DFT results

Q: What does r2SCAN+rVV10 give for orthorhombic perovskite GaYO3?
A: The calculated minimum direct energy gap is 4.88 eV.